Calculated properties

We ran r2SCAN on neutral Cu on the As site (CuAs) (4-fold site) in Ni2Cu2Ca3As4 in P-3m1, No. 164 (33-atom cell, from the pure elements) and found that its defect formation energy is 2.70 eV.
When a neutral Pd vacancy defect (VPd) in PdTlF3 in Pm-3m, No. 221 (40-atom cell, from the pure elements) is calculated with PBEsol, the defect formation energy is -1.08 eV.